Calculated properties

Q: What does HSE06-D3(BJ)//r2SCAN+rVV10 give for the etch step (*Ge)(*GeH)2GeH + H2O(g) → (*Ge)(*GeH)2Ge(OH) + H2(g) (H2O replacing H) on slab of Ge(110) whose top-layer atoms are each capped with one H (simulation cell of 1.36 nm²) (remark: not checked against measurements)?
A: The adsorption energy of the pre-reaction complex (negative if exothermic) is -0.13 eV, the reaction energy from separated reactants to separated products is 0.08 eV, the reaction energy before product desorption (relative to isolated reactants) is 0.02 eV and the E_des of the gaseous product is 0.07 eV.

Q: What does r2SCAN + Landauer transport give for the Σ43 (761)[-111] symmetric tilt grain boundary in fcc Cu (remark: this method missed its lab check)?
A: The ASR (area-specific resistance) is 0.0782 fΩ m², the average reflection probability R is 8.37 % and the area-normalized Landauer conductance is 1.070 ×10¹⁵ S/m².

Task: estimate the r2SCAN+rVV10 result for wurtzite Al0.75Sc0.25N with Zn on 18.8% of the cation sites and compensating vacancies on 6.25% of the N sites (stress-free, one quasi-random Al27Sc12Zn9N45 cell).
Answer: mean qB(Al) 2.49 e, mean qB(Zn) 1.02 e, mean qB(Sc) 1.88 e and mean qB(N) -2.20 e

Q: What does r2SCAN give for an O atom (bonded to 2 In, 1 Ga and 1 Zn; to 2 In and 1 Ga without the defect; 3.56 Å from the defect) at an O vacancy (charge 0; the missing O was bonded to 1 In, 1 Ga and 2 Zn; nearest metals Zn at 1.6 Å, Zn at 1.7 Å, In at 2.1 Å, Ga at 2.9 Å and Ga at 3.7 Å) in amorphous oxide with a metal composition of In:Ga:Zn = 1:1:2 (remark: not checked against measurements; a learned potential made the glass; includes a lasting rearrangement of the glass; with the core hole its sign may differ)?
A: The initial-state O 1s core-level binding energy shift relative to the O average in the defect-free film is 0.20 eV and the O 1s BE shift (initial state only, same atom, defective minus pristine) is 0.09 eV.

Task: estimate the r2SCAN+rVV10 with PBEsol's Born charges and ε∞ result for oxygen-deficient Pb-doped rutile TiO2 (2 Ti-site Pb and 2 O vacancies in 8 f.u.) (lowest-energy ordering found, stress-free Cm structure, ideal rutile setting with a ≤ b, clamped single-domain response at 0 K) (remark: this method missed its lab check; the rutile cell is probably only metastable; the rutile cell is partly reconstructed; the cell is polar, so this may be a frozen ferroelectric's response; undoped rutile TiO2 comes out much too soft).
Answer: lowest principal static k-value 37.3, intermediate principal static dielectric constant 54.7 and largest principal static dielectric constant 67.7

Q: What does r2SCAN-D4//ωB97X-D3(BJ) give for the gas-phase dissociative electron attachment e⁻ + AsH(iPr) → As(iPr) + H⁻ (remark: not checked against measurements)?
A: The Eth (thermochemical, 0 K) is 2.23 eV.

Task: estimate the r2SCAN result for a suspended (111)-oriented film, 0.71 nm in thickness, of Al3Sc (scandium trialuminide) [No. 221] (slab of 3 atomic layers, ordered N adlayer (3.5 atoms/nm²) on the top surface, 300 K, transport along [10-1]) (remark: not checked against measurements; for the clean film: very sensitive to the Fermi level).
Answer: fraction of the adsorbate-free film's ballistic conductance along the same lattice direction 1.29

Task: estimate the r2SCAN with HSE06 band edges result for Ti on Be's site in wurtzite BeO [P63mc] (remark: this method missed its lab check on levels).
Answer: zero-phonon line for hole capture in charge state 0 5.57 eV, relaxation energy for hole capture in charge state 0 1.15 eV, avg. phonon energy (h⁺ capture at q = 0) 103 meV, Huang–Rhys factor S (lower bound, hole capture, q = 0) 11.2, ΔEb (classical, nonradiative hole capture, q = 0) 4.23 eV and emission linewidth at 300 K for hole capture by the 0 charge state 0.83 eV

Task: estimate the a mean-field microkinetic model on optB88-vdW//rev-vdW-DF2 (worse than guessing on published processes) result for thermal ABC-type ALD of CoSi2 (A = Co(CH2CHCH2)(CO)3, B = Si2Cl6, C = H2) on Si-terminated CoSi2(111) (doses: 10 Pa for 2 s then 100 Pa for 10 s then 100 Pa for 10 s, with 5 s purges) (remark: this model missed its lab check; growth from the precursor alone may be false; the model has no sink for the precursor's carbon, so any that stays limits growth; no growth of CoSi2, with solid C favoured; that may be false, as this functional puts deposition too far uphill; not yet steady).
Answer: net areal density of Co atoms added per cycle at 100 °C 0.00 atoms/nm², net areal density of Si atoms added per cycle at 100 °C 0.00 atoms/nm², net areal density of Co atoms added per cycle at 200 °C 0.086 atoms/nm² and net areal density of Si atoms added per cycle at 200 °C 0.022 atoms/nm²

Q: What does B2GP-PLYP-D3(BJ)//ωB97X-D3(BJ) give for the gas-phase dissociative ionization e⁻ + ZnCl(OCH2CF3) → Zn(OCH2CF3) + Cl⁺ + 2 e⁻ (remark: not checked against measurements)?
A: The Eth (thermochemical, 0 K) is 17.26 eV.

Q: What does transition-state theory on rev-vdW-DF2//r2SCAN+rVV10 (no better than guessing on published processes) give for the initial uptake of bis(ethylbenzene)molybdenum after the inhibitor acetic acid (100 Pa; a layer with a one-molecule gap in each cell wherever it stays) on clean TiN(100) vs. a-Al2O3 with 7.2 OH/nm² (precursor gas at 10 Pa) (remark: this method missed its lab check on sticking probabilities; first steps on ideal surfaces, not a film's selectivity; one patch of a glass that a learned potential made; the slab has a lower form; this approach missed its lab check on selectivity; uptake on Al2O3 is rough; uptake on TiN(100) is rough)?
A: The orders of magnitude in uptake-rate ratio, TiN(100) over Al2O3, at 150 °C is -12.8, the orders of magnitude in uptake-rate ratio, TiN(100) over Al2O3, at 250 °C is -10.5 and the orders of magnitude in uptake-rate ratio, TiN(100) over Al2O3, at 350 °C is -8.9.

Q: What does optB88-vdW//rev-vdW-DF2 give for the reaction MoF* + H* → Mo* + HF* on Mo(111) (remark: the same calculation in rev-vdW-DF2 missed its lab check; the saddle is only one stage's, and another may be higher; DFT didn't follow the whole path)?
A: The Ea relative to separately adsorbed reactants is 2.02 eV.

Task: estimate the r2SCAN on r2SCAN+rVV10 geometries result for the reaction P=O + NH3 → P(NH2)-OH of one molecule with one P=O bond in B- and P-doped silica glass with B:P:Si = 3:2:14 (simulated as Si28B6P4O75) (lowest identified by screening such bonds) (remark: barely checked against measurements; the glass is a bond-switching model; probably about 0.2 eV too low, to judge by coupled cluster on molecules).
Answer: saddle-point energy (isolated molecule + pristine glass taken as zero) 1.18 eV

Task: estimate the r2SCAN result for atomic Al adsorbed on the Ca-terminated (100) surface of Al2Ca (Strukturbericht C15) (without reconstruction, thermodynamically most stable termination) (remark: not checked against measurements; uses lower magnetic states in which it wasn't relaxed; this ideal face wouldn't be stable in equilibrium).
Answer: Vineyard attempt frequency (along the slower of two perpendicular surface axes) 27 THz and magnitude of the saddle's imaginary frequency (along the slower of two perpendicular surface axes) 3.1 THz

Task: estimate the ωB97M-V//ωB97X-D3(BJ) result for the gas-phase reaction HfI4 + Si(OSiH3)3 → HfI3 + SiI(OSiH3)3 (second reactant: a molecular model of an E′ centre, which is a threefold Si with an unpaired electron; surface modeled: silica) (remark: another of the model's groups binds in the highest saddle, which may lie too low).
Answer: Eckart tunneling correction factor for the highest transition state at 100 °C 1, Eckart tunneling correction factor for the highest transition state at 200 °C 1, Eckart tunneling correction factor for the highest transition state at 300 °C 1 and Eckart tunneling correction factor for the highest transition state at 400 °C 1

Q: What does ωB97M-V/SMD//B3LYP-D4 give for NH3-assisted hydrolysis of the In–P bond in the InP cluster model In(OH)2(H2O)-PH2 in aqueous solution (reactants plus 3 explicit H2O, etchant conc. 1 M, hydrolysis route) (remark: this method missed its lab check; the metal has fewer neighbors than in many solids, so may react far more easily than its film; the metal may hold too few waters; ωB97M-V's barriers on metals are below measured ones)?
A: The effective activation Gibbs energy at 25 °C (maximum rise above the lowest preceding minimum, reactants and off-path minima included) is 107.2 kJ/mol and the log10 of the Eyring rate constant per bond (s⁻¹) at 25 °C and 1 M etchant is -6.0.